Task: estimate the LAK on r²SCAN geometries result for a Ga atom (bonded to 4 O; to 5 O without the defect; 2.38 Å from the defect) at an O vacancy (charge 0; the missing O was bonded to 3 Ga; nearest metals Ga at 1.6 Å, Ga at 1.8 Å, Ga at 2.4 Å, Zn at 2.7 Å and Ga at 3.5 Å) in amorphous oxide with a metal composition of In:Ga:Zn = 1:2:1 (remark: such values missed their lab check; a learned potential made the glass; the sign means little, as η is near 1).
Answer: ⁷¹Ga quadrupolar coupling constant C_Q -19.5 MHz

Q: What does B2GP-PLYP-D3(BJ)//ωB97X-D3(BJ) give for the gas-phase dissociative electron attachment e⁻ + YMe → Y + CH3⁻ (remark: not checked against measurements; an atom's spin-orbit lowering may be too small)?
A: The thermochemical reaction threshold ΔE(0 K) is 2.90 eV.